Simulation summary

Compound & Space group & System & Method & Remark & Result \\
\hline
a-Al$_{2}$O$_{3}$ on a-In$_{3}$GaZn$_{2}$O$_{8}$ & - & Al atom (bonded to 4 O at 1.74 to 1.76 Å; 4.3 Å into the amorphous Al2O3 from the interface) in a stack & PBEsol ΔSCF on HSE06 geometries & atoms' shifts narrowly missed their lab check; one small model of the interface; the frozen core made Al's shifts 12% off in test molecules & Al 2p chemical shift from the average binding energy in the bulk-like region of the amorphous Al$_{2}$O$_{3}$ -0.45 eV; Al 2p binding energy shift without final-state screening, measured from the average line inside the amorphous Al$_{2}$O$_{3}$ -0.54 eV; final-state term of ΔE$_{B}$(Al 2p) relative to the mean line inside the a-Al$_{2}$O$_{3}$ 0.09 eV \\
a-InGaZnO$_{4}$ & - & O atom (bonded to 2 In and 2 Zn; 3.29 Å from the defect) at an O vacancy (charge +2; the missing O was bonded to 1 Ga and 2 Zn; nearest metals Zn at 2.0 Å, Zn at 2.0 Å, Ga at 2.6 Å, Ga at 2.9 Å and In at 3.7 Å) & LAK on r2SCAN geometries & such values missed their lab check; a learned potential made the glass; includes a lasting rearrangement of the glass & ¹⁷O quadrupole coupling constant (C_Q) 3.15 MHz \\
baddeleyite-type (P21/c) ZrO$_{2}$ with Al substituting 6.25% of the cations, dopant-compensating vacancies on 1.56% of the O sites and additional uncompensated vacancies on 1.56% of the O sites & - & zero external stress, random alloy modelled by one Zr$_{30}$Al$_{2}$O$_{62}$ SQS & DFT (r2SCAN) & not checked against measurements & shortest edge length of the pseudo-cubic unit cell 5.153 Å; intermediate pseudocubic lattice parameter 5.182 Å; longest edge of the pseudocubic cell 5.320 Å \\
free-standing 2H-WS$_{2}$ monolayer with B at the S site & - & - & r2SCAN+rVV10 & a lower bound, as the guest's own compounds aren't counted; not checked against measurements & defect formation energy in the neutral charge state, W-rich limit, α-B reference 2.94 eV; defect formation energy in the neutral charge state, S-rich limit, α-B reference 4.22 eV \\
diamond cubic Si & Fd$\bar{3}$m & substitutional Se impurity complexed with an O interstitial (Se$_{Si}$–O$_{i}$), charge +2, Cs symmetry, local vibrational mode: the 2nd highest of 2, mostly of atoms other than the defect's O & DFT (r2SCAN) & - & ω$_{harm}$ 638 cm^-1; harmonic wavenumber for a supercell of 64 lattice sites with single-k-point sampling 648 cm^-1; ω$_{harm}$ (¹⁶O→¹⁸O at defect O) 635 cm^-1 \\
loss of one H atom from adsorbed SiH$_{3}$CH$_{2}$CHCH$_{2}$ to the surface, forming SiH$_{2}$CH$_{2}$CHCH$_{2}$* and H*, on Si-terminated NiSi$_{2}$(111) & - & - & optB88-vdW//rev-vdW-DF2 & not checked against measurements & reaction energy for separately adsorbed reactants and products -0.64 eV \\
hydroxylated α-Al2O3(0001), with 15.3 bridging OH per nm² & - & band of the bend of OH bonded to two Al (2 modes per cell) at the reacting site after the step O-H* + SiH2Cl2 → O-SiH2Cl* + HCl, 1.4 nm² cell & DFT-PBEsol & such values missed their lab check in r2SCAN+rVV10; the product may have lower forms; less sure, as it couples to atoms that were held & intensity-weighted mean harmonic frequency 825 cm^-1 \\
P21/c HfO$_{2}$ with 3.12% of the cations replaced by Ba, charge-balanced by O vacancies at 1.56% site concentration & - & -1% biaxial strain relative to the polar phase's (111) plane, lowest-energy orientation for this phase, one Hf$_{31}$BaO$_{63}$ SQS cell & DFT-PBEsol & not checked against measurements & direction-averaged clamped-strain static permittivity 22.3; ε$_{r}$,⊥ (static, clamped), long axis ~55° and twofold axis ~55° to the film's normal, normal within its acute angle 20.4; average high-frequency dielectric constant ε$_{∞}$ 4.92; smallest principal component of the clamped static dielectric tensor 16.3; intermediate principal static κ at fixed strain 21.8; maximum principal static dielectric constant, strain-clamped 28.8 \\
the gas-phase dissociative ionization e⁻ + SiH(vinyl) → SiH + C2H3⁺ + 2 e⁻ & - & - & PBE0-D3(BJ)//ωB97X-D3(BJ) & not checked against measurements & thermochemical threshold E$_{th}$(0 K) 12.22 eV \\
gas-phase reaction GaMe3 + NH3 → GaMe2(NH2) + CH4 & - & - & transition-state theory on CCSD(T)//PBE0-D3(BJ) & not checked against measurements; the barrier from the reactants' complex may be much higher & log10 of the pseudo-first-order rate coefficient (s⁻¹) at 200 °C under 100 Pa of the co-reactant -5.8; log10 of the pseudo-first-order rate coefficient (s⁻¹) at 300 °C under 100 Pa of the co-reactant -4.3; log10 of the pseudo-first-order rate coefficient (s⁻¹) at 400 °C under 100 Pa of the co-reactant -3.2 \\
trigonal NNb$_{2}$ & P$\bar{3}$1m & vacancy-assisted Co migration, occupying the Nb lattice site, associated with a missing Nb atom & HSE06 on r2SCAN geometries & not checked against measurements; a lower path may be missing; a hybrid on so coarse a k-mesh is unreliable in a metal; activation energies built on it missed their lab check & barrier to migration parallel to the (001) plane 3.03 eV \\
monoclinic HfO$_{2}$ & - & B interstitial (B$_{i}$), charge -2, spin 1/2, about C1 symmetry, nucleus: Hf with 7 O at 2.05 to 2.24 Å, 4.72 Å from the atom with the most spin & DD-PBE0 on HSE06 geometries & this charge is never the stable one & spin density integrated over the atom's Voronoi cell 0.008 electrons \\